* monoclinic Al4Pd2Y3 [C2/m]: DFT (r2SCAN) field gradient Vzz (Pd) 14.7 ×10²¹ V/m², field gradient's asymmetry (Pd) 0.09, quadrupole coupling size (Pd) 234 MHz, highest NQR line (Pd) 70.2 MHz
* C4H9N3O2 [P21/c]: r2SCAN+rVV10 mean Bader basin volume (C) 6.5 Å³, mean Bader basin volume (H) 4.5 Å³, mean Bader basin volume (O) 17.0 Å³, mean Bader basin volume (N) 15.4 Å³
* orthorhombic BNi2Pd [Cmcm]: DFT (r2SCAN) energy of formation -0.20 eV per atom
* monoclinic C6Cs2FeN6Rb [P21/c]: DFT (r2SCAN) elastic constant (C44) 5.1 GPa, elastic constant (C55) 3.8 GPa, elastic constant (C66) 6.4 GPa, elastic constant (C15) 0.0 GPa, elastic constant (C25) -0.2 GPa, elastic constant (C35) 1.9 GPa
* V5Ga2C3 [R-3m]: DFT (r2SCAN) resistivity times mean free path along worst axis 66.6 ×10⁻¹⁶ Ω m²
* tetragonal AsBi2Pd8 [P4/mmm]: DFT (r2SCAN) bulk modulus 142 GPa
* monoclinic Cl2OTa [C2/m]: r2SCAN+rVV10 electron mass (along b) 0.40 m_e, electron mass (at 4° from the normal to the ab plane) 1.8 m_e, electron mass (at 4° from a) 5.8 m_e
* orthorhombic In9Y3Zn2 [Immm]: DFT (r2SCAN) states at the Fermi level per eV per atom of its element (Y 4d) 0.51, states at the Fermi level per eV per atom of its element (Zn 3d) 0.008, states at the Fermi level per eV per atom of its element (In 5s) 0.069, states at the Fermi level per eV per atom of its element (In 5p) 0.16